amorphous In-Ga-Zn oxide (In:Ga:Zn = 5:1:3), In atom (bonded to 5 O at 2.07 to 2.17 Å), defect-free, quenched sample 6 / HSE06 on r2SCAN geometries (remark: such values missed their lab check, which had only other elements; a learned potential made the glass) / ¹¹⁵In quadrupolar coupling constant C_Q -224 MHz
amorphous In-Zn oxide (In:Zn = 5:1), In atom (bonded to 6 O at 2.07 to 2.40 Å), defect-free, quenched sample 5 / HSE06 on r2SCAN geometries (remark: such values missed their lab check, which had only other elements; a learned potential made the glass) / ¹¹⁵In quadrupolar coupling constant C_Q -332 MHz
amorphous InGaZnO_x (In/Ga/Zn molar ratio 1/1/2), In atom (bonded to 5 O; 3.83 Å from the defect) at an O vacancy (charge +2; the missing O was bonded to 1 Ga and 3 Zn; nearest metals Zn at 1.7 Å, Zn at 2.4 Å, Ga at 2.4 Å, Zn at 3.0 Å and Ga at 3.3 Å) / HSE06 on r2SCAN geometries (remark: such values missed their lab check, which had only other elements; a learned potential made the glass; includes a lasting rearrangement of the glass) / ¹¹⁵In quadrupolar coupling constant C_Q 326 MHz
amorphous In-Zn-O with In:Zn = 1:2, In atom (bonded to 5 O at 2.10 to 2.26 Å), pristine, quenched model 6 / r2SCAN (remark: such values missed their lab check, which had only other elements; a learned potential made the glass) / ¹¹⁵In quadrupolar coupling constant C_Q -180 MHz / quadrupolar asymmetry parameter ηQ 0.49
amorphous InGaZnO_x (In/Ga/Zn molar ratio 1/3/2), In atom (bonded to 5 O at 2.04 to 2.17 Å), pristine, quenched model 6 / HSE06 on r2SCAN geometries (remark: such values missed their lab check, which had only other elements; a learned potential made the glass) / ¹¹⁵In quadrupolar coupling constant C_Q 301 MHz
non-crystalline In2O3, In atom (bonded to 6 O; 3.55 Å from the defect) at an O vacancy with one H 3.8 Å away (charge -1; as H on metal; the missing O was bonded to 3 In; the metals nearest to the vacant site are In at 1.8 Å, In at 1.9 Å, In at 2.2 Å, In at 3.5 Å and In at 3.5 Å) / LAK on r2SCAN geometries (remark: such values missed their lab check, which had only other elements; a learned potential made the glass; it may ionize in a larger cell; metals trap two of the electrons, and in HSE06 such forms are almost never as stable as charge +1) / ¹¹⁵In quadrupolar coupling constant C_Q 200 MHz
amorphous InGaZnO_x (In/Ga/Zn molar ratio 3/1/1), In atom (bonded to 5 O; to 6 O without the defect; 2.82 Å from the defect) at interstitial H (charge -1; as H on metal; nearest metals In at 1.8 Å, In at 2.2 Å, In at 2.8 Å, Ga at 3.6 Å and In at 3.6 Å) / LAK on r2SCAN geometries (remark: such values missed their lab check, which had only other elements; a learned potential made the glass; the structure isn't a minimum in HSE06; usually not the lowest form at this charge; includes a lasting rearrangement of the glass) / ¹¹⁵In quadrupolar coupling constant C_Q 333 MHz
amorphous In-Ga-Zn oxide (In:Ga:Zn = 2:1:3), In atom (bonded to 5 O at 2.05 to 2.18 Å), defect-free, quenched sample 7 / HSE06 on r2SCAN geometries (remark: such values missed their lab check, which had only other elements; a learned potential made the glass) / ¹¹⁵In quadrupolar coupling constant C_Q 167 MHz